Simulation summary

[r2SCAN+U] Ag2 Mn1 O8 Sr1 V2(001) surface (C2/c), terminated by half a plane of SrO2, with V beneath: unoccupied surface-state depth (Ec − Ess) = 0.19 eV, mean in-plane tensile surface stress = 1.6 N/m
[r2SCAN+U] Fe2 Mg1 O8 P2 (P1), Fe–Mg antisite pair, charge: 0: ΔE for site exchange of a nearby atom pair = -0.13 eV